Computed values

When CSi5 (C2/m) is calculated with r2SCAN meta-GGA, the C-site bond length averaged over the 4 nearest neighbours is 1.991 Å.